PBEsol predicts that GeSi2 (P-3m1) (+1.5% biaxial strain in the (0001) plane) has a strain energy per atom of 5.665 meV/atom and a half-trace of the in-plane stress tensor (compression negative) of 2.900 GPa.
PET-OMAD-S (machine-learned potential) predicts that tetragonal PtAu$_4$ (I4/m) (+1.5% equibiaxial strain in (100)) has a strain energy per atom of 2.044 meV/atom and a half-trace of the in-plane stress tensor (compression negative) of 1.382 GPa.
PBEsol predicts that In5NP4 (R3m) (-1.5% uniaxial strain along [0001]) has a strain energy per atom of 1.906 meV/atom and a longitudinal stress in uniaxial tension (+) or compression (−) of -1.713 GPa.
PBEsol predicts that rhombohedral CdAl$_4$As$_4$S (R3m) (-1% equibiaxial strain in (10$\bar{1}$0)) has a strain energy per atom of 1.936 meV/atom and a half-trace of the in-plane stress tensor (compression negative) of -1.351 GPa.
rSCAN predicts that hexagonal ZnTe (P6$_4$22) (shear strain of +4.5% between the [0001] and [1$\bar{1}$00] directions) has a strain energy per atom of 4.910 meV/atom and a shear stress σ$_s$ of 1.433 GPa.
WC gives tetragonal BeCdSe$_2$ (P$\bar{4}$m2) (+1% equibiaxial strain in (001)) a strain energy per atom of 1.002 meV/atom and a half-trace of the in-plane stress tensor (compression negative) of 0.738 GPa.
SOGGA predicts that rhombohedral ordered In$_{0.8}$Ga$_{0.2}$P$_{0.6}$Sb$_{0.4}$ (R3m) (+1.6% equibiaxial strain in (11$\bar{2}$0)) has a strain energy per atom of 4.236 meV/atom and a half-trace of the in-plane stress tensor (compression negative) of 1.529 GPa.
rigid-ion Morse (force field) gives hexagonal GdCuO$_2$ (P6$_3$/mmc) (-2% equibiaxial strain in (0001)) (remark: doubtful: it relaxed to a cell whose proportions differ from the given one's by over 8%) a strain energy per atom of 6.206 meV/atom and a half-trace of the in-plane stress tensor (compression negative) of -3.248 GPa.
PET-OMat-S (machine-learned potential) predicts that delta-WN (P$\bar{6}$m2) (shear strain of +3.6% between the [1$\bar{1}$00] and [11$\bar{2}$0] directions) has a strain energy per atom of 9.092 meV/atom and a shear stress σ$_s$ of 7.367 GPa.
SevenNet-l3i5 (machine-learned potential) gives monoclinic NaY$_2$AgSe$_4$ (P2/m) (-2% axial strain in the [010] direction) a strain energy per atom of 2.229 meV/atom and a longitudinal stress in uniaxial tension (+) or compression (−) of -1.417 GPa.
PET-OMat-S (machine-learned potential) gives D022 VPt$_3$ (+0.75% axial strain in the [110] direction) a strain energy per atom of 0.733 meV/atom and a longitudinal stress in uniaxial tension (+) or compression (−) of 2.046 GPa.
MS-PBEl gives MnP-type NiSi (+1% equibiaxial strain in (100)) a strain energy per atom of 1.942 meV/atom and a half-trace of the in-plane stress tensor (compression negative) of 2.578 GPa.
MACE-MPA-0 (machine-learned potential) gives tetragonal YFe$_2$GeSi (I4mm) (-0.75% equibiaxial strain in (001)) a strain energy per atom of 0.667 meV/atom and a half-trace of the in-plane stress tensor (compression negative) of -0.909 GPa.
rev-vdW-DF2 gives PdO2 (P63mc) (+1.5% biaxial strain in the (0001) plane) a strain energy per atom of 5.260 meV/atom and a half-trace of the in-plane stress tensor (compression negative) of 4.965 GPa.
r2SCAN+D3(BJ) predicts that rhombohedral TeSe$_2$ (R$\bar{3}$m) (+0.5% axial strain in the [1$\bar{1}$00] direction) has a strain energy per atom of 0.137 meV/atom and a longitudinal stress in uniaxial tension (+) or compression (−) of 0.352 GPa.
PET-OMat-S (machine-learned potential) gives cubic Co$_2$FeSi (Fm$\bar{3}$m) (+2.25% equibiaxial strain in (001)) a strain energy per atom of 5.451 meV/atom and a half-trace of the in-plane stress tensor (compression negative) of 3.816 GPa.
SevenNet-0 (machine-learned potential) gives tetragonal TiPtNiZn (I$\bar{4}$m2) (-1.5% axial strain in the [100] direction) a strain energy per atom of 0.562 meV/atom and a longitudinal stress in uniaxial tension (+) or compression (−) of -0.869 GPa.
GFN1-xTB (tight binding) predicts that TiN (+1% equibiaxial strain in (111)) has a strain energy per atom of 2.567 meV/atom and a half-trace of the in-plane stress tensor (compression negative) of 3.776 GPa.
PBEsol gives ZnGaAsS (R3m) (+2.25% biaxial strain in the (0001) plane) a strain energy per atom of 9.054 meV/atom and a half-trace of the in-plane stress tensor (compression negative) of 3.301 GPa.
r²SCAN predicts that orthorhombic ZnV$_2$O$_6$ (Amm2) (+2% (001) biaxial strain, out-of-plane dimension fixed) has a strain energy per atom of 7.680 meV/atom and a half-trace of the in-plane stress tensor (compression negative) of 3.991 GPa.
PET-OMat-S (machine-learned potential) predicts that tetragonal B$_2$AsSb (P$\bar{4}$m2) (shear strain of +3% between the [100] and [001] directions) has a strain energy per atom of 5.085 meV/atom and a shear stress σ$_s$ of 3.280 GPa.
rev-vdW-DF2 gives epsilon-InSe (+1.2% equibiaxial strain in (0001)) a strain energy per atom of 1.657 meV/atom and a half-trace of the in-plane stress tensor (compression negative) of 0.702 GPa.
PBEsol predicts that MgZn3Se2Te2 (P3m1) (-3.6% biaxial strain in the (0001) plane) has a strain energy per atom of 21.99 meV/atom and a half-trace of the in-plane stress tensor (compression negative) of -3.928 GPa.
BKS (force field) gives stishovite (SiO$_2$) (-2% axial strain in the [100] direction) a strain energy per atom of 5.003 meV/atom and a longitudinal stress in uniaxial tension (+) or compression (−) of -10.48 GPa.